First-principles data

Formula; Space group; Case; Theory; Remark; Result
Sc4FeRh3; I4/mmm, tetragonal; neutral V_Fe, 32-atom cell; HSE06 hybrid DFT; -; electronic density of states near the Fermi level (within about 0.4 eV) 0.279 states/eV per atom
Ca2AgGaSe4; I-42m, tetragonal; -; r2SCAN meta-GGA; -; bulk modulus 42 GPa
delafossite PdCoO2; -; Nb_Co, 1 in 7; HSE06 hybrid DFT; -; substitution energy E_sub -1.52 eV
Cd2Zn3S2Se3; R3m, rhombohedral; -; r2SCAN+D4; -; cell volume per atom 23.5 Å³ per atom
BeZn3S2Se2; Cmm2, orthorhombic; -; HSE06 hybrid DFT; -; "calculated largest energy gap near the Fermi level 3.252 eV; calculated energy gap between occupied and unoccupied states 3.252 eV"
Ba4SbS2; P21/m, monoclinic; neutral Ba_i, 28-atom cell; GGA-PBEsol; -; electronic density of states near the Fermi level (within about 0.4 eV) 0.600 states/eV per atom
V2MnPd6; C2/m, monoclinic; -; SevenNet-l3i5 (machine-learned potential); -; minimum optical phonon frequency ω_min at the Γ point (imaginary modes negative) 53.39 cm⁻¹
D019 WIr3; P63/mmc; Mn substituting for W, 25% Mn; HSE06 hybrid DFT; -; "electronic density of states near the Fermi level (within about 0.4 eV) 0.374 states/eV per atom; spin polarization near E_F 23.82 %; net magnetic moment of the simulation cell (spin only) 4.568 μB; maximum atom-resolved spin moment 4.271 μB"
Al2Si2O7; P21/c; (010) surface, 14.0 Å film; N12-SX; doubtful: it includes the strain energy of another functional's geometry; surface energy γ 1.18 J m⁻²
BaRu2As2; -; (101) film, about 8 Å thick (on the ordered crystal's own axes); r2SCAN meta-GGA; -; workfunction 4.18 eV
La2SnGe2; P4/mbm, tetragonal; -; r2SCAN meta-GGA; -; cell volume per atom 26.5 Å³ per atom
(100)-oriented Rh4Ni3Ge surface; I4/mmm, tetragonal; 3.8 Å film; r2SCAN meta-GGA; -; workfunction 4.79 eV
CaHgO2; R-3m; (11-20) surface, 7.1 Å film; HSE12; -; calculated minimum direct energy gap 4.561 eV
Ca2ZnCu11Ge4; I4/mmm, tetragonal; -; GGA-PBEsol; -; "electronic density of states near the Fermi level (within about 0.4 eV) 0.303 states/eV per atom; G_Hill 39.81 GPa; aggregate Young's modulus Y (VRH) 106.0 GPa; highest Γ-point phonon frequency of the simulation cell 285.6 cm⁻¹; Hill-averaged Poisson ratio 0.332"
GaBiV2O8; P-1, triclinic; -; GGA-PBEsol; -; electron effective mass 2.06 m_0
In3GaSe4; -; ultrathin sheet; HSE06 hybrid DFT; doubtful; ionization potential 6.42 eV